- Σ5(670)/(9-20)[001] asymmetric tilt GB in fcc Rh: r²SCAN (remark: not checked against measurements) W_sep 3.88 J/m2
- (33-65) twin boundary of TaN in its WC-type structure: PBEsol (remark: not checked against measurements; a lower structure may exist; the cut leaves faces that lie above the crystal's plain ones) W_sep 4.07 J/m2
- Hf (hcp) bicrystal with a (20-25) symmetric tilt boundary, rotation axis [1-210]: PBEsol (remark: not checked against measurements; a lower structure may exist) W_sep 3.52 J/m2